At the r2SCAN meta-GGA level, trigonal BiCaAsO6 (space group P312) (under biaxial strain of -1% in the (11-20) plane) shows a calculated smallest direct gap of 2.443 eV.
At the DFT-LDA level, orthorhombic Cd5S2Se2Te (space group Imm2) shows a volume of 27 Å³ per atom.
According to BEEF-vdW, Sc2CdIn (space group Fm-3m) has a density of states within about 0.2 eV of the Fermi level of 0.941 states/eV per atom and a mean Fermi velocity of 2.312 10⁵ m/s.
According to DFT-LDA, wurtzite-derived Zn2PN3 has an energy of formation of -0.9 eV per atom.
According to PET-MAD-S 1.6 (machine-learned potential), tetragonal calcium tungsten nitride Ca3W2N6 (space group I4/mmm) has a lowest optical phonon at the zone centre (negative if imaginary) of -36.92 cm⁻¹.
At the HSE06 hybrid DFT level, orthorhombic thallium copper hafnium selenide TlCuHfSe3 (space group Cmcm) (remark: doubtful: it includes the strain energy of another functional's geometry) shows an energy of formation of -1.0 eV per atom.
At the PET-OMat-S (machine-learned potential) level, TiFeCuIn (space group F-43m) (remark: not the ground state; without LO-TO splitting) shows a top optical phonon of 216 cm⁻¹.
At the DFT-LDA level, monoclinic GeSi3 (space group Cc) ([100] axis strained uniaxially by +3%) shows a density of states within about 0.2 eV of the Fermi level of 0.136 states/eV per atom.
According to PBEsol+D3(BJ), orthorhombic beryllium zinc selenide BeZnSe2 (space group Pmc21) (remark: doubtful: it includes the strain energy of another functional's geometry) has an energy relative to the Pmn21 structure of 6.14 meV/atom.
According to HSE06 hybrid DFT, tetragonal yttrium zirconium antimonide YZrSb (space group P4/nmm) has a volume of 25 Å³ per atom.
According to SevenNet-l3i5 (machine-learned potential), monoclinic ScAlGe2O7 (space group C2) (remark: without LO-TO splitting) has a top optical phonon of 883 cm⁻¹.
According to r2SCAN meta-GGA, hexagonal calcium scandium boride CaScB4 (space group P6/mmm) has an energy of formation of -0.6 eV per atom.
According to HSE06 hybrid DFT, Cs2FeCdC6N6 (space group Fm-3m) (at 2 GPa) has a calculated smallest direct gap of 6.008 eV.
At the PET-MAD-S 1.6 (machine-learned potential) level, La3Au3SbAs2H3 (space group R3) shows a volume of 19 Å³ per atom.
According to r2SCAN meta-GGA, trigonal hafnium zirconium carbide Hf2Zr2C (space group P-3m1) has a lowest optical phonon at the zone centre (negative if imaginary) of 56.88 cm⁻¹.
At the r2SCAN meta-GGA level, BaSr5Si2O10 (space group Fmm2) shows a static permittivity of 23.